Task: estimate the r2SCAN+rVV10 result for Mo on the Ga site in GaSb (remark: this charge state isn't settled).
Answer: d_NN(Mo–Sb) at q = -1 2.60 Å and distance of the Mo atom from the lattice site, charge -1 0.03 Å